At the RPBE level, orthorhombic In3PS2(011) [Immm] shows an adsorption energy of OH by RPBE of -0.02 eV.
According to RPBE, triclinic Mo3Cu2Se4(001) [P-1] (slab: large) has an adsorption energy of OH by RPBE of -0.032 eV.
According to RPBE, tetragonal Hf4MgN5(001) [I4/m] (slab: large) has an adsorption energy of OH by RPBE of -1.57 eV.
According to RPBE, tetragonal AlMn6Si(100) [P4/mmm] has an adsorption energy of OH by RPBE of -1.32 eV.
According to RPBE, rhombohedral Ta4TiS10(0001) [R3m] has an adsorption energy of OH by RPBE of 1.48 eV.
According to RPBE, tetragonal Fe5SiB2(001) [I4/mcm] (slab: large) has an adsorption energy of OH by RPBE of -0.88 eV.
At the RPBE level, tetragonal Cu2ThSi2(103) [I4/mmm] shows an adsorption energy of OH by RPBE of -1.05 eV, an adsorption energy of Cl by RPBE of -1.48 eV and an adsorption energy of Cl less that of OH by RPBE of -0.43 eV.
At the RPBE level, Mn2Er2O7 pyrochlore(211) shows an adsorption energy of OH by RPBE of -0.51 eV, an adsorption energy of OOH by RPBE of 2.68 eV and an adsorption energy of OH less that of OOH by RPBE of -3.187 eV.
At the RPBE level, the (11-22) surface of NiAs-type AlAs [P63/mmc] shows an adsorption energy of OH by RPBE of -1.16 eV, an adsorption energy of Cl by RPBE of -1.15 eV and an adsorption energy of Cl less that of OH by RPBE of 0.005 eV.
At the RPBE level, rhombohedral Ti5Ga2N3(0001) [R-3m] shows an adsorption energy of OH by RPBE of -2.268 eV.
At the RPBE level, orthorhombic AlFe3Mn4(001) [Immm] shows an adsorption energy of OH by RPBE of -0.91 eV.
At the RPBE level, the (012) surface of FeCo3B4 [Pm] (slab: large) shows an adsorption energy of OH by RPBE of -0.33 eV.
According to RPBE, cubic cobalt rhodium oxide(100) [Fd-3m] (slab: large) has an adsorption energy of OH by RPBE of -0.34 eV.
At the RPBE level, orthorhombic Zn2CuSr2(010) [Cmcm] (remark: relaxed again to a volume 10% larger than its try's) shows an adsorption energy of OH by RPBE of -1.57 eV.
According to RPBE, monoclinic Tb5GeTe5(010) [C2/m] has an adsorption energy of OH by RPBE of -1.13 eV, an adsorption energy of OOH by RPBE of 2.31 eV and an adsorption energy of OH less that of OOH by RPBE of -3.442 eV.
According to RPBE, rhombohedral scandium monobromide(0001) [R-3m] has an adsorption energy of OH by RPBE of -0.97 eV.
At the RPBE level, orthorhombic Hf3AsN(130) [Cmcm] (slab: large) shows an adsorption energy of OH by RPBE of -1.69 eV.
According to RPBE, orthorhombic Pd3Te2(110) [Cmcm] (slab: large) has an adsorption energy of OH by RPBE of 1.29 eV, an adsorption energy of OOH by RPBE of 4.56 eV and an adsorption energy of OH less that of OOH by RPBE of -3.269 eV.
According to RPBE, orthorhombic Pd2Y5Te2(100) [Cmce] has an adsorption energy of OH by RPBE of -2.11 eV.
According to RPBE, trigonal Pd6S [P-31c] (remark: +0.63 eV on another face) has an adsorption energy of OH by RPBE of 0.87 eV.
At the RPBE level, orthorhombic GeTa3Te6(010) [Pnma] shows an adsorption energy of OH by RPBE of 1.64 eV.
According to RPBE, monoclinic SnNa3Sb3 [Cm] (remark: −0.63 eV on another face) has an adsorption energy of OH by RPBE of -0.90 eV.
At the RPBE level, monoclinic InPt2Ca2(11-1) [C2/c] (slab: large) shows an adsorption energy of OH by RPBE of -1.59 eV.
At the RPBE level, tetragonal Co2HfSi2(001) [I4/mmm] shows an adsorption energy of OH by RPBE of -1.45 eV, an adsorption energy of Cl by RPBE of -2.00 eV and an adsorption energy of Cl less that of OH by RPBE of -0.549 eV.
At the RPBE level, tetragonal Co3Ti2Sc(110) [P4/mmm] (slab: large) shows an adsorption energy of OH by RPBE of -1.69 eV.
According to RPBE, the (10-14) surface of ScZrN2 [R-3m] (slab: large) has an adsorption energy of OH by RPBE of -1.027 eV.
According to RPBE, orthorhombic HfGe(210) [Pnma] (slab: large) has an adsorption energy of OH by RPBE of -1.08 eV.
At the RPBE level, orthorhombic In8Ag3Ca3(001) [Immm] shows an adsorption energy of OH by RPBE of -1.29 eV, an adsorption energy of CO by RPBE of -0.65 eV and an adsorption energy of OH less that of CO by RPBE of -0.64 eV.
According to RPBE, rhombohedral Zn15Sm2Li2(0001) [R-3m] (remark: relaxed again to a volume 8% larger than its try's) has an adsorption energy of OH by RPBE of -0.88 eV.
At the RPBE level, cubic Zn2Ni6Y3(100) [Im-3m] shows an adsorption energy of OH by RPBE of -1.92 eV.
At the RPBE level, monoclinic IrAgTe4(100) [P2_1/c] (slab: large) shows an adsorption energy of OH by RPBE of 0.95 eV, an adsorption energy of OOH by RPBE of 4.20 eV and an adsorption energy of OH less that of OOH by RPBE of -3.255 eV.
At the RPBE level, tetragonal Pt5TaTi2(112) [P4/mmm] (slab: large) shows an adsorption energy of OH by RPBE of -1.612 eV.